Formula	System	Theory	Remark	Result
thermal ALD of Ru on Ru(0001) from RuF5, then B2H6	doses: 10 Pa for 2 s then 100 Pa for 10 s, with 5 s purges	a mean-field microkinetic model on optB88-vdW//rev-vdW-DF2 (worse than guessing on published processes)	this model missed its lab check; self-limited growth, with solid Ru2B3 favoured	net Ru growth per cycle (100 °C) 1.7 atoms/nm²
thermal ALD of RuSi on Ru/Si-terminated CsCl-type RuSi(110) from Ru(dmbd)(CO)3, then Si3H8	doses: 10 Pa for 2 s then 100 Pa for 10 s, with 5 s purges, dmbd: 2,3-dimethylbutadiene	a mean-field microkinetic model on rev-vdW-DF2 (worse than guessing on published processes)	this model missed its lab check; growth from the precursor alone may be false; the model has no sink for the precursor's carbon, so any that stays limits growth; no growth of RuSi, with solid SiC favoured; that may be false, as this functional puts deposition too far uphill	net Ru growth per cycle (100 °C) 0.00 atoms/nm²; net Si growth per cycle (100 °C) 0.00 atoms/nm²; net Ru growth per cycle (200 °C) 0.00 atoms/nm²; net Si growth per cycle (200 °C) 0.00 atoms/nm²